We ran r2SCAN on Ba3PtIn3Sn2 (space group P-62m) and found that its electric field gradient Vzz at Ba is 5.01 ×10²¹ V/m², its ηQ(Ba) is 0.36, its Ba quadrupolar coupling magnitude is 28.6 MHz, its highest ν_NQR(Ba) is 14.6 MHz, its electric field gradient Vzz at In is -4.07 ×10²¹ V/m² and its ηQ(In) is 0.28.
When Li(NH3)2NH2 (space group C2221) is calculated with r2SCAN+rVV10, the electric field gradient Vzz at Li is -0.21 ×10²¹ V/m², the ηQ(Li) is 0.42, the Li quadrupolar coupling magnitude is 0.200 MHz and the highest ν_NQR(Li) is 0.103 MHz.
When AgBrCl2 (space group R-3m) is calculated with r2SCAN+rVV10, the electric field gradient Vzz at Cl is 20.7 ×10²¹ V/m², the ηQ(Cl) is 0.00, the Cl quadrupolar coupling magnitude is 40.9 MHz and the highest ν_NQR(Cl) is 20.5 MHz.
When Na2CaZrO4 (space group P2/m) is calculated with r2SCAN, the electric field gradient Vzz at Ca is 3.79 ×10²¹ V/m², the ηQ(Ca) is 0.53, the Ca quadrupolar coupling magnitude is 3.74 MHz, the highest ν_NQR(Ca) is 0.778 MHz, the electric field gradient Vzz at Zr is -11.5 ×10²¹ V/m² and the ηQ(Zr) is 0.84.
We ran r2SCAN on Sr3TaN3 (space group P63/m) and found that its electric field gradient Vzz at Sr is 10.0 ×10²¹ V/m², its ηQ(Sr) is 0.18, its Sr quadrupolar coupling magnitude is 73.9 MHz, its highest ν_NQR(Sr) is 12.3 MHz, its electric field gradient Vzz at Ta is 77.2 ×10²¹ V/m² and its ηQ(Ta) is 0.00.
When Nb6PtSb (space group Pm-3) is calculated with r2SCAN, the electric field gradient Vzz at Nb is -6.68 ×10²¹ V/m², the ηQ(Nb) is 0.35, the Nb quadrupolar coupling magnitude is 51.7 MHz, the highest ν_NQR(Nb) is 8.52 MHz, the electric field gradient Vzz at Pt is 0.00 ×10²¹ V/m² and the electric field gradient Vzz at Sb is 0.00 ×10²¹ V/m².
We ran r2SCAN on VFeCoRu (space group Pmmm) and found that its electric field gradient Vzz at V is -0.96 ×10²¹ V/m², its ηQ(V) is 0.98, its V quadrupolar coupling magnitude is 1.21 MHz, its highest ν_NQR(V) is 0.232 MHz, its electric field gradient Vzz at Fe is -1.15 ×10²¹ V/m² and its ηQ(Fe) is 0.21.
We ran r2SCAN on Ca7Ga3N2 (space group Cmmm) and found that its electric field gradient Vzz at N is -0.52 ×10²¹ V/m², its ηQ(N) is 0.58, its N quadrupolar coupling magnitude is 0.255 MHz and its highest ν_NQR(N) is 0.228 MHz.